{"formula": "tetragonal TiIr₂Ni intermetallic", "sg": "I4̄m2, no. 119", "xc": "PBEsol", "remark": "without LO-TO splitting", "highest Γ-point phonon frequency [1/cm]": 237}
{"formula": "tetragonal ZrRe₂Pd₉ intermetallic", "sg": "P4/mmm, no. 123", "xc": "PET-OMat-S (machine-learned potential)", "remark": "without LO-TO splitting", "highest Γ-point phonon frequency [1/cm]": 197}
{"formula": "tetragonal Pb₂NiO₃F", "sg": "P4/nmm, no. 129", "xc": "PET-OMat-S (machine-learned potential)", "remark": "without LO-TO splitting", "highest Γ-point phonon frequency [1/cm]": 569}
{"formula": "rhombohedral Rh₄Sb₄SeS₃", "sg": "R3, no. 146", "xc": "SevenNet-0 (machine-learned potential)", "remark": "without LO-TO splitting", "highest Γ-point phonon frequency [1/cm]": 268}
{"formula": "monoclinic CoPSe", "sg": "P2₁/c, no. 14", "xc": "PET-OMat-S (machine-learned potential)", "remark": "without LO-TO splitting", "highest Γ-point phonon frequency [1/cm]": 414}
{"formula": "cubic Fe₁₂NiPd₃ intermetallic", "sg": "Pm3̄m, no. 221", "xc": "PET-OMat-S (machine-learned potential)", "remark": "without LO-TO splitting", "highest Γ-point phonon frequency [1/cm]": 271}
{"formula": "monoclinic scandium iridium titanium silicide (ScIrTiSi₂)", "sg": "C2/m, no. 12", "xc": "PET-OMat-S (machine-learned potential)", "remark": "without LO-TO splitting", "highest Γ-point phonon frequency [1/cm]": 435}
{"formula": "EuAgGa3", "sg": "I4mm", "xc": "PET-OMat-S (machine-learned potential)", "remark": "not the ground state; without LO-TO splitting", "highest Γ-point phonon frequency [1/cm]": 194}
{"formula": "tetragonal BaMnAlIn₂ intermetallic", "sg": "P4/mmm, no. 123", "xc": "PET-OMat-S (machine-learned potential)", "remark": "without LO-TO splitting", "highest Γ-point phonon frequency [1/cm]": 364}
{"formula": "tetragonal Hf₃Ta₂C₃N₂", "sg": "I4/mmm, no. 139", "xc": "PBEsol", "remark": "without LO-TO splitting", "highest Γ-point phonon frequency [1/cm]": 658}
{"formula": "tetragonal barium gallium niobium oxide (Ba₂GaNbO₆)", "sg": "P4/mmm, no. 123", "case": "uniaxial strain ∥ [100]: -2.4%", "xc": "r²SCAN", "remark": "without LO-TO splitting", "highest Γ-point phonon frequency [1/cm]": 676}
{"formula": "monoclinic rubidium sodium silver selenide (RbNaAg₂Se₂)", "sg": "C2/m, no. 12", "xc": "PBEsol", "remark": "without LO-TO splitting", "highest Γ-point phonon frequency [1/cm]": 278}